Calculated properties

Within r2SCAN, KNaIn2I2Br2 (space group P2/m) is found to have a hole eff. mass (directional harmonic avg.) of 0.839 m_e and a highest phonon frequency at q = 0 for the cell used in the calculation of 148.0 cm⁻¹.

BaMnSO (space group P21/m) was studied in PBEsol (remark: doubtful), where its hole eff. mass (directional harmonic avg.) equals 2.899 m_e.

Within PBEsol, Li4BaSb2 (space group R-3m) is found to have a hole eff. mass (directional harmonic avg.) of 0.318 m_e, a Hill-averaged shear modulus GH of 24.48 GPa, a Hill Young's modulus EH of 58.23 GPa, a second-order elastic constant C11 of 73.37 GPa and a second-order elastic constant C12 of 13.00 GPa.

Mg2GeTe4 (space group I-42m) was studied in PBEsol (remark: doubtful), where its hole eff. mass (directional harmonic avg.) equals 0.635 m_e.

Sn3Zn2SeSTe3 (space group Cm) was studied in TM, where its hole eff. mass (directional harmonic avg.) equals 0.416 m_e.

Na2BaSrSb2 (space group P-4m2) was studied in r2SCAN, where its hole eff. mass (directional harmonic avg.) equals 1.112 m_e.

Within r2SCAN+SOC, NaHgSbS4 (space group I-4) is found to have a hole eff. mass (directional harmonic avg.) of 1.830 m_e.

BaHfAs2O8 (space group C2/m) was studied in r2SCAN+D3(BJ)-ATM (remark: doubtful), where its hole eff. mass (directional harmonic avg.) equals 3.594 m_e.

Within r2SCAN+D3(BJ)-ATM, TiSiO4 (space group I-4m2) (remark: doubtful) is found to have a hole eff. mass (directional harmonic avg.) of 3.475 m_e.

Within r2SCAN, Al4AsSb3 (space group P-4m2) is found to have a hole eff. mass (directional harmonic avg.) of 0.215 m_e, a Hill-averaged shear modulus GH of 34.80 GPa, a Hill Young's modulus EH of 87.47 GPa, a second-order elastic constant C11 of 113.0 GPa and a second-order elastic constant C12 of 23.56 GPa.

ordered Ba0.5Ca0.5BiO2I (space group Amm2) was studied in MS1, where its hole eff. mass (directional harmonic avg.) equals 1.913 m_e.

Within r2SCAN+SOC, ordered TlAuSe0.5Te0.25S0.25 (space group Imm2) is found to have a hole eff. mass (directional harmonic avg.) of 0.568 m_e.

Within r2SCAN, ordered Cs0.75Rb1.25S (space group Pm) (remark: doubtful) is found to have a hole eff. mass (directional harmonic avg.) of 2.872 m_e.

ordered AlAs0.25P0.75 (space group P3m1) was studied in PBEsol, where its hole eff. mass (directional harmonic avg.) equals 0.363 m_e, its Hill-averaged shear modulus GH equals 42.43 GPa, its Hill Young's modulus EH equals 108.8 GPa, its second-order elastic constant C11 equals 145.9 GPa and its second-order elastic constant C12 equals 58.30 GPa.

Na2LaAgI6 (space group P-3m1) was studied in r2SCAN (remark: doubtful), where its hole eff. mass (directional harmonic avg.) equals 3.066 m_e.

Within r2SCAN, KAgZn3S4 (space group Cm) (remark: doubtful) is found to have a hole eff. mass (directional harmonic avg.) of 1.175 m_e.